Compound, Symmetry, Case, Theory, γ_surf [J m-2]
LaRbF4, #62, "(100) facet, outermost layer a half-occupied layer of F, subsurface F", r²SCAN, 0.53
CuMgP, #62, "(210) facet, outermost layer P, subsurface Mg", r²SCAN, 0.75
GaYCa2Te5, #36, "(100) facet, outermost layer GaYCa2Te5, subsurface GaYCa2Te5", r2SCAN+rVV10, 0.74
Nb2Ta7, #164, "(11-20) facet, outermost layer Nb2Ta7, subsurface Nb2Ta7", r²SCAN, 2.50
NdPt2, Fd-3m, "(111) surface, ending in half a plane of Pt over Nd", r²SCAN, 1.60
Ba3B6O11F2, #4, "(001) facet, outermost layer BaO, subsurface BO", r²SCAN, 0.76
LaMg2Ni9, R-3m, "(01-12) surface, ending in 3 Ni over Mg", r²SCAN, 1.85
Zr2ScN3, #164, "(10-11) facet, outermost layer a half-occupied layer of Sc, subsurface N", r²SCAN, 2.17
Ru2Y5, #15, "(110) facet, outermost layer Y, subsurface Ru", r²SCAN, 1.22
Na3GaB4O9, P21/m, "(120) surface, ending in O over O, Na and B", r²SCAN, 0.99
LaPdAsO, P4/nmm, "(100) surface, ending in LaPdAsO over LaPdAsO", r²SCAN, 0.91
Ca5Ni15B4, P63/mmc, "(10-10) surface, ending in Ca5Ni5B2 over 8 Ni", r²SCAN, 1.67
YAsTe, #62, "(101) facet, outermost layer YTe, subsurface Te", r2SCAN+rVV10, 0.85
GaSrSbO, #186, "(11-20) facet, outermost layer GaSrSbO, subsurface GaSrSbO", r²SCAN, 0.57
GaRhRuTi, #216, "(100) facet, outermost layer a half-occupied layer of RuRh, subsurface TiGa", r²SCAN, 2.77
Hf3NbC2N2, R-3m, "(10-11) surface, ending in half a plane of Nb over N", r²SCAN, 2.97
SnCaP, #129, "(110) facet, outermost layer SnCaP, subsurface SnCaP", r2SCAN+rVV10, 0.60
Cr2O3, #167, "(10-11) facet, outermost layer O, subsurface Cr, O and Cr", r2SCAN+U, 2.65
PtCa4O6, #167, "(11-20) facet, outermost layer Ca2O2, subsurface Ca", r²SCAN, 0.99
Li6Nb2O7, P-1, "(1-20) surface, ending in Li over Li4Nb2O7", r²SCAN, 0.89
HgSnSe, Cmme, "(010) surface, ending in half a plane of Hg over SnSe", r2SCAN+rVV10, 0.39
Zn7MgSe8, #216, "(100) facet, outermost layer a half-occupied layer of Zn, subsurface 4 Se", r²SCAN, 0.57
Ba2SrCaSe4, P2/m, "(20-1) surface, ending in half a plane of SrCa over Se", r2SCAN+rVV10, 0.84
high-temperature LaBO3, -, "(10-1) facet, outermost layer 2 O, subsurface B", r²SCAN, 0.79